First-principles data

Ba-Hg-Ga compound Ba2Hg3Ga (Pmm2), at the lattice parameters of Ba2Ag3Ga
functional: HISS
remark: doubtful
average DOS within approximately ±0.2 eV of the Fermi level: 0.615 states/eV per atom

Zn-Nb-Cu compound ZnNbCu4 (F-43m)
functional: DFT (PBEsol)
average DOS within approximately ±0.2 eV of the Fermi level: 0.836 states/eV per atom
Hill-averaged shear modulus GH: 61.77 GPa
Hill-averaged Young's modulus: 165.1 GPa
C11: 221.5 GPa
C12: 141.0 GPa
C44: 82.35 GPa

NbO (Pm-3m), +1% biaxial strain in the (110) plane
functional: DFT-LDA
average DOS within approximately ±0.2 eV of the Fermi level: 0.386 states/eV per atom
strain-induced change in total energy: 3.625 meV per atom
mean in-plane normal stress in the tension-positive convention: 5.067 GPa

Mo2N (molybdenum nitride) (R-3m), P = 4 GPa
functional: rSCAN
average DOS within approximately ±0.2 eV of the Fermi level: 0.535 states/eV per atom
mean magnitude of the group velocity on the Fermi surface: 4.132 10⁵ m/s

Pb4SiGe5 (Cm)
functional: BEEF-vdW
average DOS within approximately ±0.2 eV of the Fermi level: 0.166 states/eV per atom

CuInSn (R-3m)
functional: GAM
average DOS within approximately ±0.2 eV of the Fermi level: 0.414 states/eV per atom

V-Ru compound VRu2 (Immm), under biaxial strain of -0.8% in the (100) plane
functional: DFT (PBEsol)
average DOS within approximately ±0.2 eV of the Fermi level: 1.377 states/eV per atom
mean magnitude of the group velocity on the Fermi surface: 3.332 10⁵ m/s
strain-induced change in total energy: 2.760 meV per atom
mean in-plane normal stress in the tension-positive convention: -3.921 GPa

Zn4SeTe3 (P4/mmm)
functional: PBEsol+SOC
average DOS within approximately ±0.2 eV of the Fermi level: 0.434 states/eV per atom

Ta-Au compound TaAu5 (C2/m), biaxially strained by +3% in the (001) plane, cell otherwise fixed
functional: r2SCAN meta-GGA
average DOS within approximately ±0.2 eV of the Fermi level: 0.444 states/eV per atom
strain-induced change in total energy: 31.80 meV per atom
mean in-plane normal stress in the tension-positive convention: 8.684 GPa

FeCaSrBaS6 (F-43m)
functional: DFT (PBEsol)
average DOS within approximately ±0.2 eV of the Fermi level: 0.721 states/eV per atom
spin polarization near EF: -41.93 %
largest single-site spin moment (m_max): 1.941 μB

GaSb4P2As3 (I-4m2)
functional: r2SCAN meta-GGA
average DOS within approximately ±0.2 eV of the Fermi level: 0.318 states/eV per atom

CaInAlGe2 (calcium indium aluminum germanide) (P3m1)
functional: DFT (PBEsol)
average DOS within approximately ±0.2 eV of the Fermi level: 0.131 states/eV per atom
Hill-averaged shear modulus GH: 32.39 GPa
Hill-averaged Young's modulus: 81.21 GPa
C11: 111.6 GPa
C12: 42.01 GPa
C13: 28.96 GPa

IrGe (P63/mmc), on the lattice of IrSn
functional: DFT (PBEsol)
average DOS within approximately ±0.2 eV of the Fermi level: 0.534 states/eV per atom
mean magnitude of the group velocity on the Fermi surface: 5.714 10⁵ m/s

In2CoNiSb2 (indium cobalt nickel antimonide) (R3m), under biaxial strain of +0.5% in the (10-10) plane
functional: DFT (PBEsol)
average DOS within approximately ±0.2 eV of the Fermi level: 0.364 states/eV per atom
strain-induced change in total energy: 0.479 meV per atom
mean in-plane normal stress in the tension-positive convention: 0.770 GPa

RuB (ruthenium boride) (Immm)
functional: DFT (PBEsol)
average DOS within approximately ±0.2 eV of the Fermi level: 0.295 states/eV per atom
mean magnitude of the group velocity on the Fermi surface: 6.385 10⁵ m/s
Drude ħω_p (rms average over x, y and z): 5.816 eV
orientation-averaged ρλ product: 9.988 10⁻¹⁶ Ω m²
relative total energy (P-6m2 phase taken as zero): 20.01 meV per atom

RhB2 (rhodium boride) (Pmmn)
functional: rSCAN
average DOS within approximately ±0.2 eV of the Fermi level: 0.454 states/eV per atom

Sr-Zn-Sn compound SrZnSn (P63/mmc)
functional: DFT (PBEsol)
average DOS within approximately ±0.2 eV of the Fermi level: 0.254 states/eV per atom
Hill-averaged shear modulus GH: 31.30 GPa
Hill-averaged Young's modulus: 75.40 GPa
C11: 109.9 GPa
C12: 27.58 GPa
C13: 24.92 GPa

TiCu5 (Cmmm)
functional: AM05
average DOS within approximately ±0.2 eV of the Fermi level: 0.785 states/eV per atom

Sc2HfTe4 (scandium hafnium telluride) (Cmmm), biaxially strained by +2% in the (001) plane, cell otherwise fixed
functional: r2SCAN meta-GGA
average DOS within approximately ±0.2 eV of the Fermi level: 0.635 states/eV per atom
strain-induced change in total energy: 8.238 meV per atom
mean in-plane normal stress in the tension-positive convention: 2.205 GPa

NbRhCu4 (F-43m), at 3 GPa
functional: r2SCAN+rVV10
average DOS within approximately ±0.2 eV of the Fermi level: 0.290 states/eV per atom

Nb-Pd-Al compound NbPdAl (P63/mmc)
functional: optB86b-vdW
average DOS within approximately ±0.2 eV of the Fermi level: 0.729 states/eV per atom

YScCu6 (P4/mmm)
functional: revTPSS
average DOS within approximately ±0.2 eV of the Fermi level: 0.584 states/eV per atom

Pd-Au-Al compound Pd2AuAl (P4/mmm)
functional: r2SCAN+SOC
average DOS within approximately ±0.2 eV of the Fermi level: 0.293 states/eV per atom
mean magnitude of the group velocity on the Fermi surface: 8.284 10⁵ m/s

HfPdCuIn (F-43m), +3% biaxial strain in the (110) plane
functional: r2SCAN+D3(BJ)-ATM+SOC
average DOS within approximately ±0.2 eV of the Fermi level: 0.383 states/eV per atom
mean magnitude of the group velocity on the Fermi surface: 5.218 10⁵ m/s
strain-induced change in total energy: 20.19 meV per atom
mean in-plane normal stress in the tension-positive convention: 6.173 GPa